When AcYNa2F8 [I-4m2, #119] is calculated with r²SCAN, the formation energy per atom is -3.97 eV atom⁻¹.
When CrSCl [R3m, #160] is calculated with HSE, the computed Eg^dir is 3.26 eV.
We ran r²SCAN+rVV10 on La5S8 [I-4, #82] and found that its average QTAIM charge of La is 1.90 e and its average QTAIM charge of S is -1.19 e.
When NiKAsCl6 [P312, #149] is calculated with r²SCAN+U+rVV10, the electric field gradient Vzz at K is -1.19 ×10²¹ V/m², the η of the EFG at K is 0.00, the size of the K NMR quadrupolar coupling CQ is 1.74 MHz, the highest pure quadrupole resonance frequency of potassium is 0.868 MHz, the electric field gradient Vzz at Ni is 0.31 ×10²¹ V/m² and the η of the EFG at Ni is 0.00.
When TiLiKSe3 [C2/c, #15] is calculated with r²SCAN+rVV10, the VB1–VB2 splitting is 0.42 eV.
When Fe3MnSr4O12 [Im-3m, #229] is calculated with HSE, the size of the largest magnetic moment inside any iron atomic sphere is 3.51 μ_B and the size of the largest magnetic moment inside any manganese atomic sphere is 2.90 μ_B.
We ran r²SCAN+rVV10 on C3H10Cl2N2Pd [Pbcm, #57] and found that its VB1–VB2 splitting is 0.00 eV.
We ran r²SCAN on RhSc3S6 [R-3, #148] and found that its electric field gradient Vzz at Rh is 0.51 ×10²¹ V/m², its η of the EFG at Rh is 0.00, its electric field gradient Vzz at S is 9.84 ×10²¹ V/m², its η of the EFG at S is 0.23, its size of the S NMR quadrupolar coupling CQ is 16.5 MHz and its highest pure quadrupole resonance frequency of sulfur is 8.33 MHz.